Crystal	Symmetry	Case	Method	Remark	Result
BiIn2GaSe6	R3	+3.6% shear strain between [11-20] and [0001]	PBE	doubtful	reciprocal of the direction-averaged inverse hole effective mass 0.572 mₑ
As$_{3}$N$_{5}$	Imm2	-	r2SCAN+rVV10	-	reciprocal of the direction-averaged inverse hole effective mass 1.397 mₑ
SnSi$_{2}$O$_{6}$	C222	+1.5% biaxial strain in the (100) plane	r2SCAN	-	reciprocal of the direction-averaged inverse hole effective mass 2.070 mₑ
potassium niobium oxide K$_{3}$NbO$_{8}$	I$\bar{4}$2m	+2% biaxial strain in the (110) plane, other dimensions held	PBEsol	doubtful	reciprocal of the direction-averaged inverse hole effective mass 3.809 mₑ
Ga$_{4}$Al$_{2}$P$_{3}$As$_{3}$	P3m1	+1% uniaxial strain along [11-20]	LDA	-	reciprocal of the direction-averaged inverse hole effective mass 0.206 mₑ
ZrTi3O8	C222	+1.5% uniaxial strain along [001]	LDA	doubtful	reciprocal of the direction-averaged inverse hole effective mass 2.329 mₑ
hexagonal K$_{3}$Sb	-	at 4 GPa	GLLB-SC	doubtful	reciprocal of the direction-averaged inverse hole effective mass 1.690 mₑ
Sc4InAl2GaN8	P2/m	-1% uniaxial strain along [010]	PBEsol	-	reciprocal of the direction-averaged inverse hole effective mass 0.273 mₑ; strain energy 1.297 meV/atom; tension-positive uniaxial stress -4.019 GPa
cubic Cs3Sb	Fm-3m	at 0.5 GPa	PBE	-	reciprocal of the direction-averaged inverse hole effective mass 0.619 mₑ
SiZr$_{2}$TiO$_{8}$	C2/m	-	PBEsol	-	reciprocal of the direction-averaged inverse hole effective mass 1.985 mₑ
strontium aluminum titanium oxide SrAl$_{2}$TiO$_{6}$	P4/mmm	-	PBEsol	-	reciprocal of the direction-averaged inverse hole effective mass 0.627 mₑ
calcium hafnium zirconium oxide Ca$_{2}$HfZrO$_{6}$	P4/mmm	on the lattice of Sr2HfZrO6	r2SCAN	doubtful	reciprocal of the direction-averaged inverse hole effective mass 1.349 mₑ